According to r²SCAN+rVV10, Co2Au2Se5 (C2/m, no. 12) has a crystallographic density D_x of 7.25 g/cm3, an atomization energy per atom of 3.63 eV per atom and a total DOS at the Fermi energy of 0.379 per eV per atom.

At the r²SCAN level, CaTiC (P4/nmm, no. 129) shows a crystallographic density D_x of 3.19 g/cm3, a signed distance to the hull of all other phases (positive above) of 280 meV/atom, an atomization energy per atom of 5.17 eV per atom and a total DOS at the Fermi energy of 0.42 per eV per atom.

At the r²SCAN level, Ba2SnO3 (P21/c) shows a crystallographic density D_x of 5.80 g/cm3, a signed distance to the hull of all other phases (positive above) of 39 meV/atom and an atomization energy per atom of 5.05 eV per atom.

According to r²SCAN, NiIn4C2 (C2/m, no. 12) has a crystallographic density D_x of 6.65 g/cm3, a signed distance to the hull of all other phases (positive above) of 52 meV/atom, an atomization energy per atom of 4.25 eV per atom and a total DOS at the Fermi energy of 0.32 per eV per atom.

At the r²SCAN level, GeWN3 (P63/mmc, no. 194) (NSP calculation) shows a crystallographic density D_x of 9.10 g/cm3 and an atomization energy per atom of 5.59 eV per atom.

At the r²SCAN level, InCmO3 (R3c, no. 161) shows a crystallographic density D_x of 9.68 g/cm3, a signed distance to the hull of all other phases (positive above) of 38 meV/atom and an atomization energy per atom of 5.58 eV per atom.

According to r²SCAN, FePd2Au (I4/mmm, no. 139) has a crystallographic density D_x of 12.87 g/cm3, a signed distance to the hull of all other phases (positive above) of 15 meV/atom, an atomization energy per atom of 4.22 eV per atom and a total DOS at the Fermi energy of 0.39 per eV per atom.

According to r²SCAN+rVV10, indium monoselenide (P42/m, no. 84) has a crystallographic density D_x of 4.51 g/cm3, a signed distance to the hull of all other phases (positive above) of 50 meV/atom and an atomization energy per atom of 3.28 eV per atom. In the lab, InSe (phase not stated) shows a density of 5.55 g/cm³.